DFT results

Compound, System, Functional, Remark, Result
"dicobalt hexacarbonyl tert-butylacetylene adsorbed on bare cubic TaN(100), distorted", "adsorbed without dissociation, 0.65/nm²", vdW-DF2, "partly dissociated, with a bond stretched by over 18%; the thin slab distorts; the surface is metastable, as it has a lower form", shortest C-Ta bond length between adsorbate and surface 2.27 Å
CF2 adsorbed on bare Ta(110), "coverage 0.81 per nm², intact", r²SCAN+rVV10, "at best metastable, as a reacted form is lower in r2SCAN+rVV10", shortest C-Ta bond length between adsorbate and surface 2.08 Å; shortest F-Ta bond length between adsorbate and surface 2.26 Å; largest adsorption-induced change in C-F bond length 0.154 Å